According to PBEsol, Rh substituting for Co (6-fold site) in Co2Al5 (space group P63/mmc) (1 in 8) has a substitution energy of -0.56 eV.
At the PBEsol level, the Fe_Ir defect (next to 7 Ir and 5 Ti) in Ti-Ir compound TiIr2 (space group C2/m) (1-in-24 replacement) shows a substitution energy of 0.87 eV.
According to optB88-vdW, the Mg_In defect in Au-In-Bi compound Au3InBi2 (space group C2/m) (1-in-6 replacement) (remark: doubtful: it includes the strain energy of another functional's geometry) has a substitution energy of -0.48 eV.
According to AM05, the Au_Ag defect in Zr-Ni-Ag compound ZrNi4Ag (space group F-43m) (1-in-4 replacement) (remark: doubtful: it includes the strain energy of another functional's geometry) has a substitution energy of -0.64 eV.
According to HSE06, I substituting for Cl in SrHOCl (space group P63mc) (1 in 8) (remark: doubtful: it includes the strain energy of another functional's geometry) has a substitution energy of 1.30 eV.
At the PBEsol+D3(BJ) level, Pb substituting for Sn (site 2 of 5) in Sn7ZnO8 (space group Amm2) (1 in 14) (remark: doubtful: it includes the strain energy of another functional's geometry) shows a substitution energy of 0.53 eV.
According to MACE-MPA-0 (machine-learned potential), substitutional vanadium on the manganese site (next to 4 Co and 4 Mn) in Mn-Co-Al compound Mn2CoAl (space group F-43m) (1-in-16 replacement) has a substitution energy of -0.54 eV.
According to LDA, the Zn_Ga defect in Sc-Zr-Ga compound Sc2ZrGa2 (space group P4/mbm) (1-in-12 replacement) (remark: doubtful: it includes the strain energy of another functional's geometry) has a substitution energy of 0.80 eV.
According to PBEsol, the In_Mg defect (site 2 of 2) in magnesium cadmium zinc telluride (Mg2CdZn3Te6) (space group P1) (1-in-4 replacement) has a substitution energy of 1.80 eV.
At the PBEsol level, the Ag_Al defect in Pt-Cu-Al compound Pt2CuAl (space group P4/mmm) (1-in-8 replacement) shows a substitution energy of 2.62 eV.
At the MACE-MPA-0 (machine-learned potential) level, the P_As defect in As2 Mg1 Pd7 Te2 (space group I4/mmm) (1-in-4 replacement) shows a substitution energy of -0.27 eV.
At the HSE06 level, the Bi_Se defect (4-fold site) in chromium titanium selenide (Cr4TiSe8) (space group P-3m1) (1-in-16 replacement) shows a substitution energy of 1.85 eV.
According to r2SCAN, the Hf_V defect in magnesium copper vanadium oxide (MgCu2V2O8) (space group C2/m) (1-in-4 replacement) (remark: not the ground state; doubtful: it includes the strain energy of another functional's geometry) has a substitution energy of -1.58 eV.
According to PBEsol, Ga substituting for Al in H6AlO4I (space group C2/c) (1 in 4) has a substitution energy of 3.13 eV.
According to PET-OMat-S+D3(BJ) (machine-learned potential), S substituting for I in RbKBrI (space group P4/mmm) (1 in 8) has a substitution energy of 2.10 eV.
According to r2SCAN, the In_Sn defect in La-Sc-Sn compound La9ScSn2 (space group P4/mmm) (1-in-4 replacement) has a substitution energy of 0.58 eV.
At the r²SCAN+rVV10 level, Ni substituting for Fe in Sc3FeSi3 (space group C2/m) (1 in 6) shows a substitution energy of -0.95 eV.
At the vdW-DF3-opt1 level, In substituting for Cd in Cu2CdGeTe4 (space group I-42m) (1 in 5) (remark: doubtful: it includes the strain energy of another functional's geometry) shows a substitution energy of 0.18 eV.
According to PET-MAD-S 1.6 (machine-learned potential), the Ta_Ti defect (14-fold site) in Ti-Ru compound Ti3Ru (space group P4/mmm) (1-in-24 replacement) has a substitution energy of -0.01 eV.
According to PBEsol, F substituting for O (site 4 of 4) in LaBiO4 (space group P21/c) (1 in 16) has a substitution energy of -1.54 eV.
At the PET-OMat-S (machine-learned potential) level, the Ge_Al defect in Mo-Al compound MoAl (space group Fd-3m) (1-in-16 replacement) shows a substitution energy of 1.10 eV.
According to MACE-MPA-0+D3(BJ) (machine-learned potential), the Cl_Se defect (site 1 of 4) in Cd3 Mg1 Se2 Te2 (space group P3m1) (1-in-12 replacement) has a substitution energy of 0.02 eV.
According to PET-MAD-S 1.6 (machine-learned potential), the Ti_Nb defect in niobium vanadium antimonide (NbVSb4) (space group Cm) (1-in-6 replacement) has a substitution energy of -0.34 eV.
According to r²SCAN+SOC, the As_Se defect (next to 6 Pb) in Mg1 Pb5 S1 Se5 (space group P2/m) (1-in-10 replacement) (remark: doubtful: it includes the strain energy of another functional's geometry) has a substitution energy of 1.48 eV.